DFT results

Within HSE06 + SOC, conduction electrons in Ge3TeSe2 in P2_1/m, No. 11 is found to have a Seebeck coefficient α for a doping density of 1e+18/cm³ at 900 K of -182 μV/K, a Seebeck coefficient α for a doping density of 1e+19/cm³ at 900 K of -298 μV/K, a Seebeck coefficient α for a doping density of 1e+20/cm³ at 900 K of -206 μV/K and a Seebeck coefficient α for a doping density of 1e+21/cm³ at 900 K of -110 μV/K. Holes in SiTe2 in I-42d, No. 122 was studied in r2SCAN + SOC (remark: The undoped crystal's own electrons and holes change the coefficient by 10 μV/K or more up to 10¹⁸ per cm³ at 900 K, and the second set's often at heavier doping and lower temperature too. Those values hang on the gap, and on giving electrons and holes the same relaxation time. r2SCAN usually makes a gap too narrow. HSE06 gives these bands a gap of 1.35 eV), where its maximum power factor divided by relaxation time at 300 K equals 9.5 ×10¹⁰ W/(m K² s), its maximum power factor divided by relaxation time at 600 K equals 26 ×10¹⁰ W/(m K² s) and its maximum power factor divided by relaxation time at 900 K equals 38 ×10¹⁰ W/(m K² s). Within r2SCAN+rVV10 and r2SCAN, Cd4TeSeS2 in I-42m (remark: signs depend on the cell's orientation) is found to have a d14 coefficient of 10.7 pC/N and a d36 coefficient of 10.1 pC/N. MnGa2S4 in I-4, No. 82 was studied in r2SCAN and HSE06, where its low-frequency dielectric constant equals 8.1.